Calculated properties

r²SCAN predicts that ordered Mg₀.₈Zn₀.₂O (C2/m) has a wavenumber of the most intense Raman band of 551 1/cm, a % of total integrated Raman intensity in the dominant peak of 20, an absolute Raman efficiency of the dominant peak of 4.6 ×10⁻⁹ per cm per sr, a spectrally integrated Raman efficiency (all bands) of 23 ×10⁻⁹ per cm per sr and a mean optical dielectric constant of 3.28.
r²SCAN predicts that BaGe₄O₉ (P321) (T = 600 K) has a median free path ℓ of the phonons that carry heat of 9.8 nm, a median group velocity of heat-carrying phonons of 2.3 km/s and a median lifetime of heat-carrying phonons of 4.0 ps.
r2SCAN+SOC gives p-type carriers in BaGeS₂ (P2₁/c) a S (600 K, doping 1e+18 cm⁻³) of 644 μV K⁻¹, a S (600 K, doping 1e+19 cm⁻³) of 446 μV K⁻¹, a S (600 K, doping 1e+20 cm⁻³) of 252 μV K⁻¹ and a S (600 K, doping 1e+21 cm⁻³) of 93 μV K⁻¹.
r2SCAN+rVV10 gives Al₂SeS₂ (I4₁md) a max. phonon frequency of 528 1/cm, a highest longitudinal-optic mode frequency at the Brillouin zone centre of 528 1/cm, a centroid of the phonon DOS of 265 1/cm, a Debye characteristic temperature from the first moment of the phonon spectrum of 507 K, a largest phonon DOS gap of 24 1/cm and a zero-point energy correction of 49.2 meV/atom.
HSE06+SOC predicts that electrons in Zn3BeO4 (Pmn21) has a S (900 K, doping 1e+18 cm⁻³) of -492 μV K⁻¹, a S (900 K, doping 1e+19 cm⁻³) of -296 μV K⁻¹ and a S (900 K, doping 1e+20 cm⁻³) of -124 μV K⁻¹.
r²SCAN predicts that Cs₂TlBiF₆ (Fm3̄m) has a formation enthalpy of -2.60 eV per atom.
r2SCAN+SOC gives electrons in the conduction band of Mg₃Ti₂O₇ (Cmc2₁) a maximum PF/τ at 300 K of 17 ×10¹⁰ W/(m K² s), a maximum PF/τ at 600 K of 33 ×10¹⁰ W/(m K² s) and a maximum PF/τ at 900 K of 39 ×10¹⁰ W/(m K² s).
r²SCAN predicts that SrAlSiH (P3m1) (at 600 K) has a 50% thermal conductivity accumulation frequency at 100 nm grain size of 93 1/cm and a 90% thermal conductivity accumulation frequency at 100 nm grain size of 301 1/cm.
r2SCAN+U predicts that Al₄VO₇ (Cmcm) has a root-mean-square displacement of Al along one axis at 298 K of 0.068 angstrom, a root-mean-square displacement of V along one axis at 298 K of 0.071 angstrom and a root-mean-square displacement of O along one axis at 298 K of 0.083 angstrom.
r2SCAN+rVV10 predicts that Sr₃BiAs (Pmmn) has a cell volume per atom of 35.9 A^3/atom.
r2SCAN+U predicts that calcium ferrite (CaFe₂O₄) has a distance to the convex hull of 0.0 meV/atom and a density of 4.80 g/cc. Experimentally, CaFe2O4 (Pnma) has a density of 4.68 g/cm³.
r2SCAN+U predicts that CrSnF₄ (C2/c) has an RMS atomic displacement (F, a axis, 298 K) of 0.144 angstrom, an rms displacement of F along the b axis at 298 K of 0.135 angstrom and a √⟨u_c²⟩ of F at 298 K of 0.131 angstrom.
r2SCAN+SOC gives holes in CuPtGaO4 (Imma) (remark: The undoped crystal's own electrons and holes change the coefficient by 10 μV/K or more up to 10¹⁹ per cm³ at 600 K and up to 10²⁰ at 900 K, and the second set's often at heavier doping and lower temperature too. Those values, of which some even have their sign reversed, hang on the gap, and on giving electrons and holes the same relaxation time. r2SCAN usually makes a gap too narrow. HSE06 gives these bands a gap of 1.43 eV; The holes are so heavy that they may hop rather than move in bands, which the calculation assumes) a S (600 K, doping 1e+18 cm⁻³) of -347 μV K⁻¹, a S (600 K, doping 1e+19 cm⁻³) of 159 μV K⁻¹, a S (600 K, doping 1e+20 cm⁻³) of 433 μV K⁻¹ and a S (600 K, doping 1e+21 cm⁻³) of 250 μV K⁻¹.
HSE06 gives Li3NbO4 (Pmn21) an ε∞ of 2.99, a refraction index of 1.73, a birefringence Δn of 0.056, a sub-bandgap reflectance of 0.071 and an electronic polarisability of 8.48 Å³ per formula unit.
HSE06+SOC gives orthorhombic Ca2Si (Pnma) an intrinsic electron or hole concentration at 600 K of 3.3e+16 per cm³ and an intrinsic electron or hole concentration at 900 K of 7.8e+17 per cm³.
r²SCAN predicts that Mg₂ZnBN₃ (P6₃/mmc) (T = 300 K) has a cubic anharmonic force as a percentage of the harmonic force at classical thermal displacements of 17, a percent of heat-carrying phonon scattering due to four-phonon processes of 8 and a Wigner coherence term as a percentage of total κL of 1.